DFT results

We ran PBEsol on the neutral indium vacancy in InAlN2 [P3m1] (36-atom supercell) and found that its average outward relaxation of the first-neighbor shell around the defect is 0.050 Å and its maximum host-atom displacement is 0.183 Å.

When a (010)-oriented Zn2CdHg3Te6 surface [Cm] (6.7 Å thick film) is calculated with PBEsol, the surface energy per unit area is 0.20 J/m².

We ran PBEsol on L12 CuNi3 and found that its net magnetic moment μ is 0.36 Bohr magnetons per atom.

We ran PBEsol on the (100) face of rutile (TiO2) (6.9 Å thick film) and found that its mean nearest-neighbour distance is 1.869 Å, its slab thickness between the outermost nuclei is 6.463 Å and its minimum distance between any two atoms is 1.842 Å.

When an indium dopant on a silicon site in Si4Ge3C [P-43m] (1-in-16 replacement) is calculated with PBE, the energy of substitution is 0.66 eV.

We ran PBE on TaMoO4 [P2_1/c] and found that its net magnetic moment μ is 0.49 Bohr magnetons per atom.

When a two-dimensional (2D) nanosheet of BN [Fmm2] (thickness 1 layer) is calculated with PBE (remark: doubtful: it includes the strain energy of another functional's geometry), the E_f is -1.28 eV atom⁻¹.

We ran r²SCAN+rVV10 on a two-dimensional (2D) nanosheet of WMoO6 [Pmn2_1] (thickness 1 layer) (remark: doubtful) and found that its electron affinity is 7.00 eV.

We ran PBEsol on a (010)-oriented GeSi2N4 surface [P2_1/m] (7.5 Å thick film) and found that its electron affinity is 4.92 eV.

We ran HSE06@PBE on zinc-blende ZnS and found that its calculated band gap is 3.15 eV. In the lab, ZnS (F-43m) shows a band gap of 3.84 eV (β, zincblende).

When a two-dimensional (2D) nanosheet of Sb2Se2Te (in-plane strain εxx = εyy = -1.5%) is calculated with r2SCAN (remark: doubtful), the electron affinity is 4.53 eV.

When the neutral oxygen vacancy (site 2 of 2) in RbLaAu4O8 [I-4] (pure-element reservoirs, 28-atom supercell) is calculated with MACE-MPA-0 (machine-learned potential), the defect formation energy is 1.87 eV.

When the neutral bismuth vacancy (site 1 of 2) in Na2AgBi3S6 [P-1] (pure-element reservoirs, 24-atom supercell) is calculated with r2SCAN (remark: doubtful: it includes the strain energy of another functional's geometry), the defect formation energy is 3.15 eV.

We ran HSE06 on the neutral tellurium vacancy in a sheet of MoSTe (in-plane strain εxx = εyy = +1%, 36 atoms per cell) and found that its calculated widest gap in the density of states around EF is 1.076 eV and its calculated occupied-unoccupied gap is 1.076 eV.

We ran PBEsol on a (100)-oriented BaCdSbF surface [P4/nmm] (9.1 Å thick film) and found that its electron affinity is 2.37 eV.

When the (100) surface of SrCl2 [Pnnm] (16.5 Å film) is calculated with r²SCAN+D3(BJ)-ATM, the electron affinity is 2.01 eV.